Computed values

compound & space group & system & theory & ionization potential [eV] \\
\hline
AgSCO$_3$F$_3$ & R-3, No. 148 & free-standing 2D crystal, layer count 1 & HSE06+D3(BJ) & 8.07 \\
ZnLi$_2$GeO$_4$(110) surface & Pmn2$_1$, No. 31 & 8.2 Å thick & HISS & 7.72 \\
CsSbF$_4$(100) surface & C2, No. 5 & 15.1 Å thick & PBEsol & 6.71 \\
NiRb$_2$Cl$_5$(100) surface & I4mm, No. 107 & 17.6 Å thick & HISS & 8.09 \\